Computed values

With DFT-LDA, we obtain for a Se substitutional on Sc (SeSc) in wolframite-type ScTaO4 (1 out of 4) a total magnetic moment per cell of 1 Bohr magnetons and a maximum local spin moment of 0.426 Bohr magnetons.

Calculations on a Zr substitutional on Nb (ZrNb) in monoclinic double perovskite Sr2InNbO6 (1 out of 4) with DFT (PBEsol) yield a total magnetic moment per cell of 0.928 Bohr magnetons and a maximum local spin moment of 0.082 Bohr magnetons.